{"compound": "rhombohedral WYN3", "space_group": "R3c, #161", "system": "-3% [11-20] uniaxial strain", "method": "LDA", "theoretical electronic band gap [eV]": 1.33}
{"compound": "rhombohedral PbSnScLiO6", "space_group": "R3, #146", "method": "r2SCAN", "electron effective mass m* [m₀]": 0.46}
{"compound": "Pb3CdS2Se2", "space_group": "R3m", "method": "SevenNet-0 (machine-learned potential)", "remark": "without LO-TO splitting", "highest-frequency Γ mode without LO–TO splitting [cm-1]": 229}
{"compound": "cubic AlGa3Sb4", "space_group": "P-43m, #215", "system": "under an applied pressure of 8 GPa", "method": "WC", "average volume per atom [A^3/atom]": 25.6}
{"compound": "fluorite-type HgF2", "method": "PET-OMAD-S (machine-learned potential)", "vL (polycrystal) [km/s]": 3.493, "transverse acoustic velocity vT in polycrystalline form [km/s]": 0.864, "θD from elastic constants [K]": 121.4}
{"compound": "tetragonal AlNi2Mg", "space_group": "P4/mmm, #123", "system": "+1.5% [110] uniaxial strain", "method": "MACE-MPA-0 (machine-learned potential)", "remark": "without LO-TO splitting", "highest-frequency Γ mode without LO–TO splitting [cm-1]": 302}
{"compound": "TiAgNiAl", "space_group": "F-43m", "method": "PBEsol", "second-order elastic constant C44 [GPa]": 75.15, "Drude ħω_p (rms average over x, y and z) [eV]": 3.346, "mean ρ0 × λ over crystal directions [10⁻¹⁶ Ω m²]": 15.47, "Poisson's ratio from the Hill-averaged bulk and shear moduli": 0.382}
{"compound": "tetragonal Cu3RhMg4", "space_group": "P4/mmm, #123", "method": "LDA", "average volume per atom [A^3/atom]": 14.4}